First-principles data

| crystal | symmetry | system | functional | remark | result | measured |
|---|---|---|---|---|---|---|
| Sn5BiSe6 | C2/m | (010) surface, 12.4 Å film | DFT-PBEsol | - | density of states within about 0.2 eV of the Fermi level 0.315 states/eV per atom | - |
| tetragonal Ti5WZn2 | I4/mmm, tetragonal | (100)-oriented surface, 6.8 Å thick | DFT-HSE06 | - | density of states within about 0.2 eV of the Fermi level 0.932 states/eV per atom | - |
| SrRhSn | P4/nmm | (100) surface, 13.4 Å film | HSEsol | - | density of states within about 0.2 eV of the Fermi level 0.430 states/eV per atom | - |
| Sc5Ag4Al | P4/mmm | (110) surface, 4.8 Å film | DFT-PBEsol | - | density of states within about 0.2 eV of the Fermi level 1.362 states/eV per atom | - |
| Ta3W4Cr | P4/mmm | (110) surface, 8.9 Å film | DFT-HSE06 | doubtful | density of states within about 0.2 eV of the Fermi level 0.508 states/eV per atom | - |
| Zr2Sn | P4/nmm | (100) surface, 4.1 Å film | r2SCAN+rVV10 | - | density of states within about 0.2 eV of the Fermi level 1.206 states/eV per atom | - |
| tetragonal Y5CuTe4 | I4/m, tetragonal | (110)-oriented surface, 20.1 Å thick | DFT-r2SCAN | doubtful: the average over energy may be far from the value at the Fermi level itself, and can even change the other way | density of states within about 0.2 eV of the Fermi level 0.396 states/eV per atom | - |
| monoclinic KAgF5 | C2/m, monoclinic | (100)-oriented surface, 12.7 Å thick | r2SCAN+D3(BJ) | - | density of states within about 0.2 eV of the Fermi level 0.068 states/eV per atom | - |
| Ti3Mo2Zn | - | (101) surface slab, approximately 9 Å thick, {310} in cubic notation, with zirconium replacing the outermost titanium | DFT-r2SCAN | - | density of states within about 0.2 eV of the Fermi level 1.032 states/eV per atom | - |
| tetragonal Sr4Ag | I4/m, tetragonal | (001)-oriented surface, 6.0 Å thick | r2SCAN+D3(BJ) | doubtful | density of states within about 0.2 eV of the Fermi level 1.118 states/eV per atom | - |
| hexagonal ZrNb3N4 | P-6m2, hexagonal | - | DFT-HSE06 | - | density of states within about 0.2 eV of the Fermi level 0.162 states/eV per atom | - |
| orthorhombic BaMg5Pt2 | Immm, orthorhombic | (010)-oriented surface, 8.2 Å thick | HSE12s | doubtful | density of states within about 0.2 eV of the Fermi level 0.444 states/eV per atom | - |
| hexagonal UPt3 | - | - | DFT (LDA) | - | density of states within about 0.2 eV of the Fermi level 1.812 states/eV per atom; spin polarisation near the Fermi level 64.78 %; largest spin moment on one atom 0.950 μB | ordered moment = 0.02 μB (MgCd3 type, for U, approximate value, neutron diffraction) |
| orthorhombic TiTaMo4 | Cmmm, orthorhombic | - | rev-vdW-DF2 | - | density of states within about 0.2 eV of the Fermi level 0.574 states/eV per atom | - |
| tetragonal Ti3Ru2Cu | P4/mmm, tetragonal | (101)-oriented surface, 8.7 Å thick | vdW-DF3-opt2 | - | density of states within about 0.2 eV of the Fermi level 0.993 states/eV per atom | - |
| tetragonal Rh5Zn | P4/mmm, tetragonal | - | DFT (LDA) | - | density of states within about 0.2 eV of the Fermi level 1.261 states/eV per atom | - |
| Ni2Zn2Ge | - | (10-10) surface slab, ca. 14 Å thick, in the ordered crystal's own setting, outermost Ni sites occupied by Co | DFT-PBEsol | - | density of states within about 0.2 eV of the Fermi level 0.551 states/eV per atom; spin polarisation near the Fermi level -12.94 %; largest spin moment on one atom 0.486 μB | - |
| tetragonal LaAuZn2In | I-4m2, tetragonal | (100)-oriented surface, 6.5 Å thick | DFT-PBEsol | doubtful | density of states within about 0.2 eV of the Fermi level 0.780 states/eV per atom | - |
| hexagonal Pd3Ni | P6_3/mmc, hexagonal | (0001)-oriented surface, 6.6 Å thick | DFT-r2SCAN | doubtful: the cells may be in different spin or electronic states, so their differences needn't come from the stated change | density of states within about 0.2 eV of the Fermi level 1.274 states/eV per atom; spin polarisation near the Fermi level -66.57 % | - |
| Y5PdTe4 | - | (110) surface slab, ca. 13 Å thick, in the ordered crystal's own setting, outermost Te sites occupied by S | DFT-HSE06 | - | density of states within about 0.2 eV of the Fermi level 0.604 states/eV per atom | - |
| orthorhombic SrMgGe3 | Cmcm, orthorhombic | - | TASK | - | density of states within about 0.2 eV of the Fermi level 0.255 states/eV per atom | - |
| orthorhombic CoPTe | Pmn2_1, orthorhombic | (100)-oriented surface, 3.6 Å thick | DFT-r2SCAN | - | density of states within about 0.2 eV of the Fermi level 0.652 states/eV per atom | - |
| monoclinic NbMoS4 | Cm, monoclinic | freestanding sheet, 1-layer slab | r2SCAN+rVV10 | - | density of states within about 0.2 eV of the Fermi level 0.452 states/eV per atom | - |
| Au5Cu | P4/mmm | (110) surface, 4.0 Å film | DFT-HSE06 | - | density of states within about 0.2 eV of the Fermi level 0.283 states/eV per atom | - |